Simulation summary

a-Sb0.5Se0.5 by r2SCAN+rVV10 (remark: a learned potential made the glass) -> dielectric constant (electronic part) 13.8, static permittivity ε_s 30.5
amorphous Zn54Ge30Mg9Ga7 oxide by r2SCAN+rVV10 (remark: a learned potential made the glass) -> dielectric constant (electronic part) 3.56, static permittivity ε_s 11.2
a-SiO2–PbO (43.1 mol% SiO2, 56.9 mol% PbO) by r2SCAN+rVV10 (remark: a learned potential made the glass) -> dielectric constant (electronic part) 3.72, static permittivity ε_s 15.0
a-Zr0.7La0.3O1.85 by r2SCAN+rVV10 (remark: a learned potential made the glass) -> dielectric constant (electronic part) 4.51, static permittivity ε_s 26.5
amorphous Si59P25Al16 oxide by r2SCAN+rVV10 (remark: a learned potential made the glass) -> dielectric constant (electronic part) 2.19, static permittivity ε_s 4.13
a-Ge0.08As0.12S0.8 by r2SCAN+rVV10 (remark: a learned potential made the glass) -> dielectric constant (electronic part) 4.99, static permittivity ε_s 6.13
a-La0.61Ti0.39O1.695 by r2SCAN+rVV10 (remark: a learned potential made the glass) -> dielectric constant (electronic part) 4.54, static permittivity ε_s 24.6
a-Ge0.38Se0.34S0.28 by r2SCAN+rVV10 (remark: a learned potential made the glass) -> dielectric constant (electronic part) 6.44, static permittivity ε_s 10.2